Within HSE06, an added N atom (bonded to 1 H at 1.02 Å, 2 Zn at 1.91 to 1.93 Å and 1 In at 2.12 Å; 1.1 Å into the amorphous InGaZnO4 from the interface) at N on O's site with added H (charge 0; 0.6 Å into the amorphous InGaZnO4 from the interface) in a stack of amorphous SiO2 on an amorphous InGaZnO4 substrate (structural model 2) (remark: one small model of the interface) is found to have a q_IAO(N) in the ground state of -1.26 e.
Within HSE06, an N atom (bonded to 3 Si at 1.71 to 1.74 Å; 4.6 Å from the defect's centre; 1.8 Å into the amorphous Si3N4 from the interface) at an O vacancy (charge 0; 1.4 Å into the amorphous SiO2 from the interface) in a stack of Si3N4 capped with SiO2 (remark: one small model of the interface; atoms move off their sites) is found to have a q_IAO(N) in the ground state of -1.14 e.
An N atom (bonded to 3 Si at 1.68 to 1.75 Å; 3.9 Å into the amorphous Si3N4 from the interface) in a stack of bilayer of a-Al2O3 on top of a-Si3N4 was studied in HSE06 (remark: one small model of the interface), where its q_IAO(N) in the ground state equals -1.15 e.
An added N atom (bonded to 3 Si at 1.78 to 1.79 Å; 4.0 Å into the 4H-SiC from the interface at the Si face (0001) of 4H-SiC) at a C vacancy with 3 N in place of 3 Si beside it (charge +2; spin moment 1 μB; 3.7 Å into the 4H-SiC from the interface at the Si face (0001) of 4H-SiC) in a stack of SiO2 on the polar faces of 4H-SiC was studied in HSE06 (remark: one small model of the interface; includes a wider rearrangement of the stack; atoms move off their sites), where its q_IAO(N) in the ground state equals -1.01 e.
Within HSE06, an N atom (bonded to 4 Ga at 1.94 to 1.96 Å; 6.3 Å into the GaN from the interface) in a stack of Si3N4 film on the GaN(1-100) substrate (remark: one small model of the interface) is found to have a q_IAO(N) in the ground state of -0.85 e.
An N atom (bonded to 3 Si at 1.71 to 1.75 Å; 2.2 Å from the defect's centre; 0.3 Å into the amorphous Si4O5N2 from the interface) at interstitial H (charge -1; 1.9 Å into the Si from the interface) in a stack of Si4O5N2 film on the Si(001) substrate was studied in HSE06 (remark: one small model of the interface), where its q_IAO(N) in the ground state equals -1.10 e.
An added N atom (bonded to 1 H at 1.02 Å, 2 In at 2.07 to 2.10 Å and 1 Hf at 2.25 Å; 0.7 Å into the amorphous In2O3 from the interface) at an O vacancy with added NH (charge 0; 1.0 Å into the amorphous In2O3 from the interface) in a stack of bilayer of a-HfO2 on top of a-In2O3 was studied in HSE06 (remark: one small model of the interface), where its q_IAO(N) in the ground state equals -0.91 e.
An added N atom (bonded to 1 O at 1.25 Å and 1 Al at 2.00 Å with an angle of 129°; 2.2 Å into the amorphous Al2O3 from the interface) at an O vacancy with added N (charge +3; spin moment 2 μB; 2.2 Å into the amorphous Al2O3 from the interface) in a stack of bilayer of a-Al2O3 on top of a-InGaZnO4 was studied in HSE06 (remark: one small model of the interface; includes a wider rearrangement of the stack; atoms move off their sites), where its q_IAO(N) in the ground state equals -0.04 e.